Simulation summary

Formula & Space group & Case & Theory & Remark & Effective mass of electrons [m_0] & experiment \\
\hline
Li2Ta2SeS3 & P3m1 & - & DFT-PBEsol & - & 0.46 & - \\
baddeleyite titanium(IV) oxide & - & uniaxial ε_[010] = +3%, ε$_{⊥}$ = 0 & DFT-HSE06 & - & 1.69 & unstrained TiO2 (anatase, I41/amd): electron mass = 1 m_e (single crystal) \\
Si$_{2}$H$_{2}$Cl$_{4}$ & P2$_{1}$/c & uniaxial [001] strain of +1.5% & DFT (LDA) & doubtful & 1.65 & - \\
ordered Al$_{0.625}$Ga$_{0.375}$N & C222 & uniaxial ε_[100] = +1.5%, ε$_{⊥}$ = 0 & mBJ & - & 0.37 & - \\